Simulation summary

zinc-blende SiGe, germanium-site vacancy complexed with a carbon atom occupying a silicon lattice site, chemically ordered alloy, total spin moment of 1 μ_B in the -1 charge state and 0 μ_B in the -2 charge state by DD-r2SCAN + one-dimensional multiphonon theory with HSE06 coupling (remark: the same atoms are lower as another defect; from an extrapolated curve; other routes probably dominate; such values missed their lab check badly, and real capture can be far faster) => direct multiphonon hole capture cross-section at room temperature, charge state -2 3.2e-21 cm²
pristine rutile TiO$_2$(110), etch step *Ti + *OH + HF(g) → *Ti-F + H2O(g) (HF turning OH into H2O; once the site has reacted with 1 HF), in-plane supercell area: 1.15 nm2 by rev-vdW-DF2//r2SCAN+rVV10 (remark: not checked against measurements; sensitive to the slab's thickness) => reaction energy from the separated reactants to the separated products 0.42 eV, energy of reaction at the most favorable site found, from isolated reactants to desorbed products -0.32 eV, energy of the adsorbed products relative to the separated reactants, before desorption -1.07 eV
m-ZrO$_2$, silicon atom occupying a zirconium lattice site complexed with a calcium atom occupying a zirconium lattice site, charge -1, spin 1/2, about C1 symmetry, nucleus: Zr with 7 O at 2.07 to 2.28 Å, 2.18 Å from the atom with the most spin by PBEsol on HSE06 geometries (remark: this charge is never the stable one; the isotropic part lacks core polarization) => b(⁹¹Zr) (axial hf coupling, A∥ = a + 2b) -2.01 MHz
orthorhombic Si$_2$CN$_4$ (space group Aea2), bismuth atom occupying a silicon lattice site by DD-RSH-CAM (remark: this method missed its lab check on levels) => zero-phonon line for electron capture in charge state 0 4.98 eV, lattice reorganization energy λ (e⁻ capture, initial q = 0) 0.75 eV, average phonon energy ⟨ħω⟩ for electron trapping at a defect of charge 0 104 meV, classical electron capture barrier ΔE$_b$ (initial charge 0) 5.96 eV, peak emission energy E$_{em}$ for electron capture at charge 0 (if radiative) 4.23 eV, spectral width of the emission at room temperature (e⁻ capture, initial q = 0) 0.67 eV
bixbyite In$_2$O$_3$, magnesium atom occupying an indium lattice site, charge -1, S6 symmetry, atom: the defect's Mg, with 6 O as neighbours by r²SCAN => Einstein frequency along the stiffest axis (all other atoms fixed) 316 cm-1, single-atom vibrational frequency along the axis of intermediate stiffness with all other atoms frozen 316 cm-1, Einstein wavenumber along the softest principal axis (all other atoms fixed) 263 cm-1
substitutional Fe on the Pd site in a freestanding pentagonal PdSe$_2$ monolayer by r2SCAN+rVV10 (remark: such values missed their lab check) => (+/0) thermodynamic transition level above the valence band edge -0.13 eV, (+/0) thermodynamic transition level below the conduction band edge 1.74 eV, CTL (+1/0) w.r.t. vacuum -5.74 eV, (0/−) thermodynamic transition level above the valence band edge 1.79 eV, (0/−) thermodynamic transition level below the conduction band edge -0.18 eV, CTL (0/-1) w.r.t. vacuum -3.82 eV
V_O with added N near the a-SiO$_2$/a-InGaZnO$_4$ interface (model 2), 1.3 angstroms inside the InGaZnO$_4$ (amorphous) from interface 2 by HISS (remark: one site in one model; a lower structure may be missing; includes a wider rearrangement of the stack; an unsure charge correction; not checked against measurements) => reaction energy for defect passivation using N$_2$ molecules as source or sink of atoms, Fermi level at the middle of the amorphous InGaZnO$_4$ band gap (exothermic negative) 0.77 eV, ΔE$_{pass}$ for NH$_3$ → passivated defect + 3/2 H$_2$, E$_F$ at midgap of a-InGaZnO$_4$ (negative = exothermic) 1.99 eV
the reaction MoCl5* + SiCl3* → MoCl4* + SiCl4* on Si-terminated Mo5Si3(110) by r2SCAN+rVV10//rev-vdW-DF2 (remark: this method puts whole depositions too far uphill; a bond is so stretched that an adsorbate may be little more than its pieces) => reaction energy for separately adsorbed reactants and products 0.40 eV
a-Nb$_2$O$_5$, reaction Nb-O + H2S → Nb-SH + H-O of one molecule with one Nb-O bond, one scissile bond of 3.39 Å selected for a low-lying transition state, with 5 O around the target Nb and 2 Nb around the leaving O, whose other bonds are at 113° and 134° to it by rev-vdW-DF2 on r2SCAN+rVV10 geometries (remark: barely checked against measurements; a learned potential made the glass; other bonds change too; probably about 0.2 eV too low, to judge by coupled cluster on molecules; the search is unsure in glasses with a metal; the attacked bond doesn't fully break; a higher saddle may lie on the way; counted from a lower form of the glass) => ΔE‡ (relative to the separated gas molecule and glass) 0.03 eV
single Cr adatom at a close-packed step of Rh(100) by RPBE (remark: the same calculation in r2SCAN+rVV10 missed its lab check on metal adatoms; functionals disagree on its spin) => adatom binding energy at the foot of the step, relative to the free atom (negative if bound) -3.641 eV
β-Si3N4(0001) with 6.0 F and 6.0 NH per nm², one impact of a neutral 25 eV Ar atom, incident along the normal, on a line that passes 0.15 Å from H 0.7 Å above the top and 0.52 Å from N 0.2 Å below the top, slab at 0 K, at the moment of the greatest force on the projectile by r2SCAN+rVV10 on r2SCAN geometries (remark: not checked against measurements; one trajectory, not a mean) => potential energy referenced to the undisturbed surface and a distant projectile 11.47 eV
cubic InAs (space group F$\bar{4}$3m), under equibiaxial tensile strain in the (111) plane, relaxed along the normal by r²SCAN => relative volume change at 24% biaxial strain 38.6 %, relative volume change at 26% biaxial strain 42.0 %